{"compound": "Li2Cd2PCl3", "space_group": "P-4m2", "method": "r2SCAN+rVV10", "net magnetic moment [μB/atom]": 0.00}